Simulation summary

r2SCAN on r2SCAN+rVV10 geometries gives an O atom (bonded to 2 Si of the surface) of reacted N2O (split into N2 (with no bond to the surface) and O (on Si)) on F-terminated Si(100)-(2×1) (one F per dimer atom) (coverage 0.85 × 10¹⁴ cm⁻²) (remark: other products may be lower) a Bader atomic charge q(O) in the electronic ground state of -1.61 e, a Bader charge on core-ionised O, counting the hole's positive charge of -0.94 e and a gain in QTAIM electron population of the adsorbate due to the core hole (exaggerates the charge transfer) of 0.32.
ωB97M-V/SMD//B3LYP-D4 gives the first transition state in the aqueous cleavage of the Si-O bond of Si(CH2NH2)(OH)2-OSiH3 (a cluster model of a low-k film or a silane's monolayer) by OH⁻ (3 further explicit waters, etchant at 1 mol/L, associative path; at this point: Si-O forms and H transfer) a Wiberg bond order (WBO) of the silicon–oxygen bond to the leaving group of 0.63, an intrinsic atomic orbital (IAO) charge on the Si center of 1.78 e, a leaving O atom charge (IAO) of -1.03 e and a Si-O Wiberg bond order (forming bond) of 0.22.